| Compound | Symmetry | System | Method | Remark | Result |
|---|---|---|---|---|---|
| bare MgO(100) | - | one impact of a neutral 50 eV Ar atom, incident along the normal, aimed at a point 0.1 Å from the highest Mg atom, on a line that passes 0.10 Å from Mg at the top and 0.09 Å from O 2.1 Å below the top, slab at 0 K, depths below the host's highest atom, negative above it | r2SCAN molecular dynamics | one trajectory, not a mean | E_kin,proj(t = 0.8 fs) 50.03 eV; E_kin,proj(t = 5 fs) 50.07 eV; E_kin,proj(t = 9.2 fs) 50.03 eV; E_kin,proj(t = 13.4 fs) 49.13 eV; E_kin,proj(t = 17.7 fs) 38.20 eV; E_kin,proj(t = 20.8 fs) 15.59 eV |
| m-Hf₀.₅Zr₀.₅O₂ (110) slab in vacuum (P21/c, 8 cation layers) | - | alternating Hf/Zr layers, 1 × (3 O → 2 N) substitution per face per 38 Å² cell | r2SCAN+rVV10 | not checked against measurements | mean cation–anion bond length in cation layer 7 (numbered from the higher-vacuum-level side) 2.141 Å; mean cation–anion bond length in cation layer 8 (numbered from the higher-vacuum-level side) 2.053 Å |
| 2H-MoS2 | P63/mmc | Nb on Mo's site next to O on S's site, 2H polytype, at the measured lattice, charge -1, Cs symmetry, local vibrational mode: the 2nd highest of 4 | r2SCAN | may lie within the host's longitudinal optical band | fraction of the mode's kinetic energy localized on the defect's O atom 0.86; greater of the fractional contributions to the mode kinetic energy from the 2 Mo neighbours 2.06 Å away from the O of the defect 0.05; lesser of the fractional contributions to the mode kinetic energy from the 2 Mo neighbours 2.06 Å away from the O of the defect 0.04; fraction of the mode's kinetic energy on a Nb atom 2.08 Å from the defect's O atom 0.02; inclination to the c axis of the motion of the oxygen atom in the defect 90 ° |
| GaAl₇N₈ | Cm | vanadium incorporated on the aluminum sublattice, ordered compound, not a random alloy, Wyckoff site 4b, 4 × N at d_avg = 1.89 Å | r2SCAN | - | vanadium Bader net charge at a total defect charge of +2 2.04 e; vanadium Bader net charge at a total defect charge of +1 1.89 e; vanadium Bader net charge at a total defect charge of 0 1.67 e; vanadium Bader net charge at a total defect charge of -1 1.37 e |
| near-interface As dangling bond back-bonded to one Al, one Ga and one In in Al₂O₃/As-terminated In₀.₅Ga₀.₅As(001) | - | 1.1 Å into the In0.5Ga0.5As from interface 1, the upper As-terminated (001) face of In0.5Ga0.5As against Al2O3, total charge 0, reaction: As-H + H2O → As-OH + H2 | HISS | one path at one site in one model; an end point may not be fully relaxed; may include a change elsewhere in the stack; more than one step, with one saddle converged; the path dips below its end; not checked against measurements | back-reaction barrier, E_b,rev 0.54 eV |
| solid Au(CNtBu)(CF3) (CF3 has SMILES F[C-](F)F) | - | ordered representation of a disordered molecular crystal, in space group P21/c, primitive cell containing 8 formula units | PBE0-D4//rev-vdW-DF2 | the same calculation in rev-vdW-DF2 missed its lab check on differences between like compounds | subl. enthalpy (298 K) 98.2 kJ mol⁻¹ |
| SiH2Cl2 adsorbed on Si-terminated CoSi2(111) precovered with 3.4 acac per nm² | - | 1.49 nm² cell, acac: acetylacetonate | rev-vdW-DF2 | the surface itself rearranges; the layer rearranges into a lower form than its reference; an adsorbed state may be short-lived; the layer has a lower arrangement that the search missed | net atoms-in-molecules (AIM) charge of the adsorbate 0.00 e; change in surface work function after adsorption -0.08 eV; highest harmonic wavenumber of the adsorbate 2220 1/cm |
| NH₃ adsorbed on the Mo(321) surface precovered with 14.4 × 10^14 NH/cm² | - | slab area 1.11 × 10⁻¹⁴ cm² per cell | r2SCAN+rVV10//rev-vdW-DF2 | the same calculation in rev-vdW-DF2 missed its lab check on clean surfaces; the search may have missed a lower arrangement of the layer | energy of adsorption (negative = exothermic) -0.80 eV; weakening of adsorption relative to the clean surface (positive if weaker) 0.50 eV |
| a Ga dangling bond (backed by three N) near the interface of Si3N4 on the polar faces of GaN | - | 0.6 Å into the GaN from interface 1, the Ga face, (0001), of GaN against Si3N4, total charge 0, reaction: Ga• + HF → Ga-F + H | r2SCAN | one path at one site in one model; the released atom ends up bonded, not free; an end point may not be fully relaxed; more than one step, with one saddle converged; not checked against measurements | forward reaction barrier 0.05 eV |
| amorphous InGaZnO₄ | - | Ga atom (neighbours O at 1.86, 1.87, 1.91 and 2.19 Å; H at 1.66 Å; nearest metal Zn at 3.03 Å; 1.66 Å from the defect) at an O vacancy holding one H (charge -1; as H on metal; the missing O was bonded to 2 In and 1 Zn; nearest metals In at 1.8 Å, In at 1.9 Å, Zn at 2.2 Å, Ga at 2.8 Å and Ga at 3.0 Å) | HSE06 on r2SCAN geometries | such values missed their lab check; a learned potential made the glass; the structure isn't a minimum in HSE06; it may ionize in a larger cell; metals trap two of the electrons, and in HSE06 such forms are almost never as stable as charge +1; the sign means little, as η is near 1 | C_Q(⁷¹Ga) 10.5 MHz; quadrupole asymmetry parameter η 0.97 |
| wurtzite AlN | P6₃mc | germanium–vacancy complex (Ge_Al–V_Al), charge -1, spin 1/2, about Cs symmetry, nucleus: N with 3 Al at 1.79 to 1.80 Å, 3.4 Å from the atom with the most spin, mean of 2 alike | HSE06 | - | ¹⁴N A-tensor eigenvalue of smallest magnitude 1.72 MHz; intermediate-magnitude principal value of the ¹⁴N hyperfine tensor 1.75 MHz; A(¹⁴N) principal value (largest in magnitude) 7.75 MHz; core contribution to A_iso(¹⁴N) -1.88 MHz |
| Ni₃Al | Pm3̄m | Al randomly substituted for Ni, 4% Ni-site defects, equivalent to 2.9 in every 100 lattice sites, spins initialized ferromagnetically | PBEsol | any ferromagnetism of this host is weak, and may not be real | g(E_F), electronic density of states per atom at the Fermi level 0.89 states/(eV atom) |
| the reaction Pt(CH3)3Cp(g) + 71/4 O3(g) → Pt(s) + 8 CO2(g) + 21/4 H2(g) + 71/4 O2(g) + 7/4 H2O(g) | - | - | CCSD(T) with measured sublimation enthalpies | - | ΔH_r at 298 K -66.82 eV |
| wurtzite ZnO | - | selenium incorporated on the oxygen sublattice, spin-polarized, total moment 1 μB at charge state +1 and 0 μB at charge state 0 | DD-r2SCAN | such values missed their lab check | relaxation energy in charge state +1, from the equilibrium geometry of charge state 0 0.55 eV; Huang–Rhys factor on the q = +1 potential energy surface, starting from the q = 0 structure 18; effective phonon energy ħΩ in charge state +1, along the +1/0 configuration coordinate 23 meV; relaxation energy in charge state 0, from the equilibrium geometry of charge state +1 0.68 eV; Huang–Rhys factor on the q = 0 potential energy surface, starting from the q = +1 structure 20; effective phonon energy ħΩ in charge state 0, along the +1/0 configuration coordinate 27 meV |
| SiC | P6₃mc | Cr dopant on the Si sublattice at the C core of the 30° Shockley partial on the basal plane, 4H polytype, Burgers vector 1/3⟨1-100⟩, line along ⟨11-20⟩, glide plane (0001), core structure: glide set, with its core atoms paired along the line, one defect per 12.3 Å of line | dielectric-dependent r2SCAN hybrid on r2SCAN geometries | the same calculation in r2SCAN missed its lab check in Si | E_b to the dislocation (E_b > 0 attractive), E_F at midgap, q_core = -1, q_bulk = 0 0.58 eV |
| β-Si₃N₄(0001) with surface densities of 6.0 nm⁻² NH₂ and 6.0 nm⁻² NH, further modified by 1.3 nm⁻² of added HF | - | recoil ejection of H from the surface, kick along the outward normal to the H atom and not to its ligands, which has 1 H-F bond to the surface or its ligands and lies 1.54 Å below the highest atom, 1.50 nm² cell at 0 K, one trajectory after a recoil of 7.174 eV, the departing fragment being the kicked atoms with any ligands that hung on them, less any that have broken away | r2SCAN molecular dynamics | - | peak force opposing the fragment's departure 0.55 eV/Å; rise of the departing fragment at the greatest force 0.38 Å |
| Cl adatom (on S face) on free-standing Janus 2H-WSSe monolayer | - | - | rev-vdW-DF2 | not checked against measurements | formation enthalpy of the neutral defect with respect to Cl₂(g) 0.42 eV |
| non-crystalline In–Ga–Zn oxide with [In]:[Ga]:[Zn] = 1:4:1 | - | Ga atom (neighbours O at 1.85, 1.87, 1.90 and 1.90 Å; nearest metal Ga at 3.08 Å), defect-free, melt-quenched sample 5 | HSE06 ΔSCF on r2SCAN geometries | not checked against measurements; a learned potential made the glass | E_B(Ga 2p) − ⟨E_B(Ga 2p, defect-free film)⟩ 0.28 eV |
| rhenium diffusion along the Σ5 (310)[001] symmetric tilt grain boundary in fcc iridium | - | - | RPBE | the same calculation in r2SCAN missed its lab check | diffusion activation energy along [001], including any defect formation 2.45 eV |
| gaseous Ir(OAc)2 | - | name: bis(acetato)iridium | G0W0@ωB97X-D3(BJ)//ωB97X-D3(BJ) | not checked against measurements | electron binding energy of occupied level 13, numbered downward from the highest with degenerate levels taken together 13.4 eV; electron binding energy of occupied level 14, numbered downward from the highest with degenerate levels taken together 14.4 eV; electron binding energy of occupied level 15, numbered downward from the highest with degenerate levels taken together 14.9 eV; electron binding energy of occupied level 16, numbered downward from the highest with degenerate levels taken together 16.4 eV; electron binding energy of occupied level 17, numbered downward from the highest with degenerate levels taken together 16.5 eV; electron binding energy of occupied level 18, numbered downward from the highest with degenerate levels taken together 16.9 eV |
| ZB GaAs | - | carbon–silicon complex (C_As–Si_Ga), charge 0, C3v symmetry, atom: the defect's C, with 1 Si and 3 Ga as neighbours | r2SCAN | - | single-atom spring constant k_max along the stiffest direction with all other atoms clamped 15.5 eV/Å²; on-site IFC (intermediate axis, other atoms fixed) 11.1 eV/Å²; self-force constant along the softest principal axis with the rest of the lattice frozen 11.1 eV/Å² |
| the reaction CH3CHNCH3* → CH3CNCH3* + H* on Al/Cu-terminated θ-CuAl2(101) | - | - | rev-vdW-DF2 | - | d_TS(C-H), breaking bond 1.54 Å; magnitude of the imaginary frequency at the transition state in the rigid-slab approximation 465 1/cm; net QTAIM charge on the adsorbate in the transition state -1.21 e; change in forward activation energy on including zero-point energy -0.19 eV |
| free-standing puckered SnSe ML with F at one Se site | - | - | HSE06 | such sites, shapes and spins missed their lab check | μ_spin, net, at charge +1 0.0 Bohr magnetons; nearest-neighbor F–Sn distance in charge state +1 2.14 Å; Q_B(F) at q = +1 -0.83 e; μ_spin, net, at charge 0 1 Bohr magnetons; nearest-neighbor F–Sn distance in charge state 0 2.14 Å; Q_B(F) at q = 0 -0.84 e |
| O vacancy plus added SH near the interface between amorphous SiO₂ and the amorphous InGaZnO₄ beneath it | - | at a depth of 0.8 Å in amorphous InGaZnO₄ from interface 1 | r2SCAN | one site in one model; a lower structure may be missing; the passivant doesn't stay bonded at the defect; includes a wider rearrangement of the stack; an unsure charge correction; not checked against measurements | binding energy relative to an isolated SH radical (positive if bound) with the Fermi level at the valence band maximum of amorphous InGaZnO₄ 6.23 eV; BE vs. free SH radical (mid-gap E_F in a-InGaZnO₄, positive = bound) 3.48 eV |